At the PBEsol level, W diffusion along the coincidence interface of Ru(0001) with bcc Ta(110) (commensurate 6:5 supercell, rotated 19.5°, with Ta strained 0.2%/-1.8%) (remark: the same calculation in r2SCAN missed its lab check; an idealized interface; metastable, as the host can rebuild around the defect) shows an energy of the segregated solute minus that at its most stable site in bulk Ru of -0.11 eV.

According to HSE06, the C_O–V_O center in α-alumina (overall spin moment 1 μB when the defect charge is +1, 0 μB when it is 0, metastable arrangement when it is +1) (remark: such energies were too low in their lab check) has a vertical emission energy for radiative electron capture at charge state +1 of 2.89 eV, an optical ionization energy (vertical) for electron detrapping from charge 0 of 5.42 eV, a photon energy of vertical emission on hole capture at charge 0, if radiative of 2.70 eV and a vertical valence-band-to-defect transition energy, initial charge +1 of 5.22 eV.

At the RPBE on r2SCAN geometries level, vacancy-mediated Sc diffusion in titanium carbide (TiC) (space group Fm-3m, cubic) (Ti-site substitutional–vacancy pair, vacancy also on the Ti site) (remark: not checked against measurements) shows an impurity–vacancy binding energy (positive if attractive) of 0.39 eV.

According to HSE06, the Ge_Zr–F_i center in monoclinic zirconia (space group P21/c, monoclinic) (charge 0, spin 1/2, about C1 symmetry, nucleus: Ge with 4 O at 1.80 to 1.83 Å, part of the defect, 3.57 Å from the atom with the most spin) (remark: a lower, rearranged state exists; the isotropic part lacks core polarization) has a ⁷³Ge hyperfine principal value A_1 (ordered by increasing magnitude) of 0.05 MHz, a principal HFCC A(⁷³Ge), intermediate in magnitude of 0.17 MHz and a ⁷³Ge A-tensor eigenvalue of largest magnitude of 0.18 MHz.

At the PBEsol level, carbon migration along a Σ5 [001](210) symmetric tilt grain boundary of bcc-W (remark: the same calculation in r2SCAN missed its lab check) shows an energy of C in the substitutional position above its ground-state configuration there of 0.11 eV and an excess energy of C on an interstitial site over the most favorable C configuration there of 0.00 eV.

At the r2SCAN level, Mn_Al at the Al core of the 90° Shockley partial dislocation in aluminum arsenide (AlAs) (space group F-43m, cubic) (Burgers vector 1/6⟨112⟩, line along ⟨110⟩, glide plane (111), core structure: glide set, with the double-period reconstruction, one defect per 16.1 Å of line) (remark: this method missed its lab check in Si; includes the potential of a charged line, which depends on the cell) shows a dislocation binding energy with the Fermi level at the middle of the band gap, positive if attractive, defect charge -1 in the bulk and +1 at the dislocation core of 0.70 eV, a binding energy to the dislocation in charge state +1 (positive = attractive) of 2.08 eV and a binding energy to the dislocation in charge state -1 (positive = attractive) of 0.07 eV.

According to TASK, an N dangling bond back-bonded to two Si with F added, near the interface of Si3N4 with the polar faces of Al0.25Ga0.75N (a-Si3N4/Al0.25Ga0.75N(000-1) N-face, interface 2, 4.6 Å into the a-Si3N4) (remark: one site in one model; shallow levels aren't counted; a lower structure may be missing; the passivant doesn't stay bonded at the defect; the defect moves or rebonds away from this site; a nearby site is lower; a lower state of another sort isn't counted; the carrier is trapped on other atoms nearby) has a stable defect charge at E_F − E_V = 0, with E_V that of Al0.25Ga0.75N of 1 e and a thermodynamically stable charge state at E_F = E_CBM in Al0.25Ga0.75N of -2 e.

According to r2SCAN molecular dynamics, a recoiling S atom in MoS2 (2H polytype, bonded to 3 Mo, 150-atom cell at 0 K, at r2SCAN+rVV10's lattice, kicked about 3° off the line of one of its bonds, away from that neighbour, 98° from pointing at a bonded neighbour, 133° from the c axis, on a line that passes 0.2 Å from the S atom 4.8 Å ahead, one trajectory after a recoil of 9.09 eV) has a time to peak potential energy of 74.4 fs, a distance of the primary knock-on atom (PKA) from its initial position when the potential energy is highest of 2.83 angstrom, a minimum Mo–Mo pair separation r_min attained in the simulation box of 3.01 angstrom, a d_min(Mo–S) reached in the cell of 2.21 angstrom and a minimum S–S pair separation r_min attained in the simulation box of 1.79 angstrom.

According to TASK on r2SCAN geometries, BAs (F-43m) with Ge on 1.56% of the As sites (5.7×10²⁰ cm⁻³) (periodic array of neutral dopants, at the undoped r2SCAN lattice, no spin-orbit coupling) (remark: the same calculation in HSE06 missed its lab check) has a theoretical band gap change of the undoped host at the same hole concentration in a jellium background of 0.010 eV, a m*_opt (undoped host + jellium, same hole concentration) of 0.292 m_e and an unscreened Drude plasma frequency of the pure host with equivalent jellium-compensated hole doping of 1.64 eV.

According to LDA on r2SCAN+rVV10 geometries, a free-standing (211) film of 5 cation layers cut from antipolar orthorhombic (Pbca) HfO2 (indexed on a 10.0 × 5.2 × 5.0 Å cell, with 4 × (O replaced by NH) on each face per 89 Å² cell) (remark: not checked against measurements; sensitive to the arrangement of H) has a magnitude of the vacuum potential step across the slab of 0.00 eV.

According to r2SCAN, an extra Rh atom in amorphous AlN (charge +1, mean over cells' lowest sites) (remark: this method missed its lab check; a learned potential made the glass) has a distance from Rh to its nearest neighbor of 2.05 angstrom.

According to HSE06, Ti_i in ordered Ga0.5Al0.5Sb (space group P-4m2, tetragonal) (atomically ordered alloy) (remark: a lower state may be missing; a charge may not be stable; a further charge may be stable; this method missed its lab check) has a maximum stable charge state, q_max of 2 e.